DFT results

rutile MgF2 (space group P4_2/mnm, No. 136)
functional: r2SCAN+rVV10
formation energy: -3.87 eV/atom
lab value: formation enthalpy -1102 kJ/mol (sellaite, 298 K)

BaIBr (space group Pnma, No. 62)
functional: r2SCAN+rVV10
formation energy: -2.37 eV/atom

Co9Si4 (space group I4/mcm, No. 140)
functional: r2SCAN
formation energy: -0.02 eV/atom

ZrGa2Al2C4 (space group P-3m1, No. 164), nonmagnetic calculation
functional: r2SCAN
formation energy: -0.12 eV/atom